reaction MoO2(acac)2* + O* → MoO2(CH3C(O)CHC(CH2)O)(acac)* + OH* on Mo(321), acac: acetylacetonate; rev-vdW-DF2 (remark: the barrier may be far too high, as the path may not begin at the reactant's lowest pose); ν_imag of the transition state (magnitude, slab frozen): 1260 1/cm; Bader charge on the adsorbate in the transition state (net): -4.56 e
the reaction Cu(CF3C(O)CC(CF3)O)(cod)* → Cu(cod)* + CF3C(O)CC(CF3)O* on Al-terminated θ-CuAl2(001), cod: 1,5-cyclooctadiene; rev-vdW-DF2; ν_imag of the transition state (magnitude, slab frozen): 30 1/cm; Bader charge on the adsorbate in the transition state (net): -5.74 e; ΔZPE‡ (forward): 0.00 eV